First-principles data

Formula; Case; Method; Remark; Neutral CuH removal energy at frozen geometry [eV]
initially bare Cu(110), then modified (added H: 1.4 per nm²); recoil ejection of CuH from the surface, kick along the outward normal to the group CuH as a whole with ligands that it shared with its neighbours, which has 7 Cu-Cu and 2 H-Cu bonds to the surface and whose Cu lies 0.51 Å below the highest atom, 0.72 nm² cell at 0 K; PBEsol on r2SCAN geometries; the same calculation in r2SCAN missed its lab check on differences between elements' cohesive energies; 4.44